r²SCAN+rVV10 run on Bi2Rh in P-1, #2 finished: overall nucleus-to-nucleus thickness of the 2D sheet = 3.28 Å, centre-to-centre layer separation in the crystal = 6.31 Å, closest interlayer contact distance = 3.58 Å
r²SCAN+rVV10 run on NbH2P2O6 in P-1, #2 finished: overall nucleus-to-nucleus thickness of the 2D sheet = 6.05 Å, centre-to-centre layer separation in the crystal = 5.51 Å, closest interlayer contact distance = 2.59 Å
r²SCAN+rVV10 run on GeP (germanium phosphide) in R3m, #160 finished: overall nucleus-to-nucleus thickness of the 2D sheet = 4.57 Å, monolayer strain on release from the crystal = -0.2 %, centre-to-centre layer separation in the crystal = 7.74 Å, closest interlayer contact distance = 3.80 Å
r²SCAN+rVV10 run on La4C2S in R-3m, #166 finished: overall nucleus-to-nucleus thickness of the 2D sheet = 9.54 Å, monolayer strain on release from the crystal = 0.2 %, centre-to-centre layer separation in the crystal = 13.79 Å, closest interlayer contact distance = 4.73 Å
r²SCAN+rVV10 run on P2S3 (diphosphorus trisulfide) in P21/c, #14 finished: overall nucleus-to-nucleus thickness of the 2D sheet = 2.40 Å, centre-to-centre layer separation in the crystal = 4.80 Å, closest interlayer contact distance = 3.32 Å
r²SCAN+rVV10 run on PuHIBr in R3m, #160 finished: overall nucleus-to-nucleus thickness of the 2D sheet = 4.09 Å, centre-to-centre layer separation in the crystal = 7.37 Å, closest interlayer contact distance = 4.02 Å
r²SCAN+rVV10 run on Nb2CrTe6 in P-1, #2 finished: overall nucleus-to-nucleus thickness of the 2D sheet = 3.84 Å, centre-to-centre layer separation in the crystal = 6.96 Å, closest interlayer contact distance = 3.95 Å
r²SCAN+rVV10 run on Pa2O2SeS2 in R-3m finished: overall nucleus-to-nucleus thickness of the 2D sheet = 7.79 Å, monolayer strain on release from the crystal = 0.0 %, centre-to-centre layer separation in the crystal = 10.70 Å, closest interlayer contact distance = 3.66 Å
r²SCAN+rVV10 run on Pt2CaBa3 in C2/m, #12 finished: overall nucleus-to-nucleus thickness of the 2D sheet = 3.84 Å, centre-to-centre layer separation in the crystal = 7.13 Å, closest interlayer contact distance = 4.62 Å
r²SCAN+rVV10 run on ScTaS4 in P2/m finished: overall nucleus-to-nucleus thickness of the 2D sheet = 2.86 Å, centre-to-centre layer separation in the crystal = 5.78 Å, closest interlayer contact distance = 3.49 Å
r²SCAN+rVV10 run on Ca2Br3Cl in P-3m1, #164 finished: overall nucleus-to-nucleus thickness of the 2D sheet = 3.19 Å, monolayer strain on release from the crystal = 0.0 %, centre-to-centre layer separation in the crystal = 6.19 Å, closest interlayer contact distance = 3.86 Å
r²SCAN+rVV10 run on AuBa2 in C2/m, #12 finished: overall nucleus-to-nucleus thickness of the 2D sheet = 3.80 Å, centre-to-centre layer separation in the crystal = 7.53 Å, closest interlayer contact distance = 4.46 Å
r²SCAN+rVV10 run on ZnRhSrBa in R3m, #160 finished: overall nucleus-to-nucleus thickness of the 2D sheet = 4.00 Å, monolayer strain on release from the crystal = 0.7 %, centre-to-centre layer separation in the crystal = 8.20 Å, closest interlayer contact distance = 4.81 Å
r²SCAN+rVV10 run on Mg2Al2S5 in P-3m1 finished: overall nucleus-to-nucleus thickness of the 2D sheet = 11.97 Å, monolayer strain on release from the crystal = 0.0 %, centre-to-centre layer separation in the crystal = 15.21 Å, closest interlayer contact distance = 3.88 Å
r²SCAN+rVV10 run on RhMgSrBa in R3m, #160 finished: overall nucleus-to-nucleus thickness of the 2D sheet = 4.14 Å, monolayer strain on release from the crystal = 0.6 %, centre-to-centre layer separation in the crystal = 8.19 Å, closest interlayer contact distance = 4.74 Å
r²SCAN+rVV10 run on VLiP2Se6 in C2, #5 finished: overall nucleus-to-nucleus thickness of the 2D sheet = 3.31 Å, centre-to-centre layer separation in the crystal = 6.65 Å, closest interlayer contact distance = 3.88 Å
r²SCAN+rVV10 run on C2H2CuN3 in P-1, #2 finished: overall nucleus-to-nucleus thickness of the 2D sheet = 4.01 Å, centre-to-centre layer separation in the crystal = 5.85 Å, closest interlayer contact distance = 2.77 Å
r²SCAN+rVV10 run on VNi2Te2Se in P21/m, #11 finished: overall nucleus-to-nucleus thickness of the 2D sheet = 3.88 Å, centre-to-centre layer separation in the crystal = 6.78 Å, closest interlayer contact distance = 3.70 Å
r²SCAN+rVV10 run on BaSrCuGa in R3m finished: overall nucleus-to-nucleus thickness of the 2D sheet = 3.96 Å, monolayer strain on release from the crystal = 1.6 %, centre-to-centre layer separation in the crystal = 8.28 Å, closest interlayer contact distance = 4.81 Å
r²SCAN+rVV10 run on Sn2CdO2BrCl in Cm, #8 finished: overall nucleus-to-nucleus thickness of the 2D sheet = 3.84 Å, centre-to-centre layer separation in the crystal = 6.59 Å, closest interlayer contact distance = 3.82 Å
r²SCAN+rVV10 run on CoBaGe in P4/nmm, #129 finished: overall nucleus-to-nucleus thickness of the 2D sheet = 5.43 Å, centre-to-centre layer separation in the crystal = 9.85 Å, closest interlayer contact distance = 5.10 Å
r²SCAN+rVV10 run on MgAl2H8 (magnesium aluminum hydride) in P-3m1, #164 finished: overall nucleus-to-nucleus thickness of the 2D sheet = 6.74 Å, monolayer strain on release from the crystal = -0.2 %, centre-to-centre layer separation in the crystal = 5.72 Å, closest interlayer contact distance = 2.89 Å
r²SCAN+rVV10 run on BiSb2As in R3m, #160 finished: overall nucleus-to-nucleus thickness of the 2D sheet = 5.30 Å, monolayer strain on release from the crystal = -0.5 %, centre-to-centre layer separation in the crystal = 8.33 Å, closest interlayer contact distance = 3.88 Å
r²SCAN+rVV10 run on LaOI (lanthanum oxyiodide) in P4/nmm, #129 finished: overall nucleus-to-nucleus thickness of the 2D sheet = 6.16 Å, monolayer strain on release from the crystal = -0.3 %, centre-to-centre layer separation in the crystal = 9.14 Å, closest interlayer contact distance = 4.22 Å
r²SCAN+rVV10 run on LaHCl2 in P63/mmc, #194 finished: overall nucleus-to-nucleus thickness of the 2D sheet = 3.56 Å, monolayer strain on release from the crystal = 0.0 %, centre-to-centre layer separation in the crystal = 6.42 Å, closest interlayer contact distance = 3.69 Å
r²SCAN+rVV10 run on La2BC in C2/m, #12 finished: overall nucleus-to-nucleus thickness of the 2D sheet = 3.42 Å, centre-to-centre layer separation in the crystal = 6.97 Å, closest interlayer contact distance = 4.47 Å
r²SCAN+rVV10 run on CuNi(CN)4 (copper tetracyanonickelate) in Cmcm, #63 finished: overall nucleus-to-nucleus thickness of the 2D sheet = 0 Å, centre-to-centre layer separation in the crystal = 2.99 Å, closest interlayer contact distance = 3.00 Å
r²SCAN+rVV10 run on TaTiTe4 in P2/m, #10 finished: overall nucleus-to-nucleus thickness of the 2D sheet = 3.52 Å, monolayer strain on release from the crystal = 0.0 %, centre-to-centre layer separation in the crystal = 6.96 Å, closest interlayer contact distance = 4.04 Å
r²SCAN+U+rVV10 run on TiCl3 in C2/c finished: overall nucleus-to-nucleus thickness of the 2D sheet = 2.82 Å, centre-to-centre layer separation in the crystal = 5.81 Å, closest interlayer contact distance = 3.62 Å
r²SCAN+rVV10 run on LuBr3 (lutetium bromide) in R-3, #148 finished: overall nucleus-to-nucleus thickness of the 2D sheet = 3.15 Å, monolayer strain on release from the crystal = 0.3 %, centre-to-centre layer separation in the crystal = 6.31 Å, closest interlayer contact distance = 3.89 Å
r²SCAN+rVV10 run on WO8P2 in Pnma, #62 finished: overall nucleus-to-nucleus thickness of the 2D sheet = 8.44 Å, centre-to-centre layer separation in the crystal = 8.18 Å, closest interlayer contact distance = 2.75 Å
r²SCAN+rVV10 run on SnSb2Se5 in P1, #1 finished: overall nucleus-to-nucleus thickness of the 2D sheet = 3.76 Å, centre-to-centre layer separation in the crystal = 5.45 Å, closest interlayer contact distance = 3.25 Å